When rock salt scandium arsenide is calculated with PBE, the average DOS within approximately ±0.2 eV of the Fermi level is 0.134 states/eV per atom.
We ran PBEsol on Ag [Fm-3m] (-1.5% biaxial strain in the (001) plane) and found that its average DOS within approximately ±0.2 eV of the Fermi level is 0.260 states/eV per atom, its average Fermi velocity is 14.23 10⁵ m/s, its intraband plasma frequency ωp (isotropic average) is 9.232 eV, its bare in-plane plasma frequency ωp,ab is 9.229 eV, its c-axis unscreened plasma energy is 9.238 eV and its direction-averaged ρλ is 8.338 10⁻¹⁶ Ω m². Experimentally, unstrained Ag (Fm-3m) has a plasma energy of 9.2 eV (Drude plasma energy) and a plasma energy of 8.81 eV.
We ran PBEsol on LiAuGe [P63/mmc] and found that its average DOS within approximately ±0.2 eV of the Fermi level is 0.280 states/eV per atom, its G_VRH is 23.48 GPa, its VRH-averaged elastic modulus E is 64.07 GPa, its intraband plasma frequency ωp (isotropic average) is 6.543 eV, its bare in-plane plasma frequency ωp,ab is 5.777 eV and its c-axis unscreened plasma energy is 7.855 eV.
We ran LDA on Heusler TiCu₂In [Fm3̄m] and found that its average DOS within approximately ±0.2 eV of the Fermi level is 0.466 states/eV per atom and its average Fermi velocity is 4.546 10⁵ m/s.
When Ti2CO [R-3m] is calculated with r2SCAN, the average DOS within approximately ±0.2 eV of the Fermi level is 0.412 states/eV per atom, the average Fermi velocity is 4.721 10⁵ m/s, the G_VRH is 145.8 GPa, the VRH-averaged elastic modulus E is 363.3 GPa, the single-crystal elastic constant C11 is 438.8 GPa and the single-crystal elastic constant C12 is 145.5 GPa.
When orthorhombic NbIr [Pmma] (on the lattice of WIr) is calculated with r2SCAN, the average DOS within approximately ±0.2 eV of the Fermi level is 0.838 states/eV per atom, the intraband plasma frequency ωp (isotropic average) is 6.882 eV and the direction-averaged ρλ is 6.655 10⁻¹⁶ Ω m².
We ran LDA (VWN) on tetragonal Hf₂CN [P4/mmm] and found that its average DOS within approximately ±0.2 eV of the Fermi level is 0.222 states/eV per atom and its average Fermi velocity is 8.947 10⁵ m/s.
We ran PBE on TiRhAl2 [P-6m2] (on the lattice of TiAgAl2) and found that its average DOS within approximately ±0.2 eV of the Fermi level is 0.868 states/eV per atom and its average Fermi velocity is 2.993 10⁵ m/s.
We ran PW91 on cubic AuSn₂ [Fm3̄m] and found that its average DOS within approximately ±0.2 eV of the Fermi level is 0.575 states/eV per atom and its average Fermi velocity is 9.208 10⁵ m/s.
When antiperovskite La₃InN is calculated with PBEsol, the average DOS within approximately ±0.2 eV of the Fermi level is 0.503 states/eV per atom, the G_VRH is 45.36 GPa, the VRH-averaged elastic modulus E is 112.4 GPa, the single-crystal elastic constant C11 is 142.4 GPa, the single-crystal elastic constant C12 is 36.65 GPa and the single-crystal elastic constant C44 is 40.93 GPa.
When TaNbP2 [P-6m2] is calculated with r2SCAN, the average DOS within approximately ±0.2 eV of the Fermi level is 0.161 states/eV per atom, the average Fermi velocity is 3.700 10⁵ m/s, the G_VRH is 126.0 GPa, the VRH-averaged elastic modulus E is 312.8 GPa, the single-crystal elastic constant C11 is 291.8 GPa and the single-crystal elastic constant C12 is 119.4 GPa.
When hexagonal tungsten phosphide (WP) [P6̄m2] is calculated with PBE, the average DOS within approximately ±0.2 eV of the Fermi level is 0.377 states/eV per atom and the average Fermi velocity is 6.877 10⁵ m/s.